crystal & space group & case & theory & remark & result \\
\hline
SrMgLaIn & P4mm & (110) face, 11.1 Å thick film & PBEsol & - & calculated band gap E$_{g}$ 0.00 eV \\
Cu$_{2}$ZrSSeTe & C2/m & (001) face, 21.1 Å thick film & r2SCAN & - & CBM depth below vacuum 4.02 eV \\
LaHBr2 & P63/mmc & - & LDA & doubtful: it includes the strain energy of another functional's geometry & heat of formation -1.89 eV atom⁻¹ \\
RuScSr2O6 & C2/m & neutral Sc_{Sr}, 30-atom simulation cell, with respect to the elemental phases & r2SCAN+D3(BJ) & not the ground state & defect formation enthalpy ΔH$_{f}$ -0.23 eV \\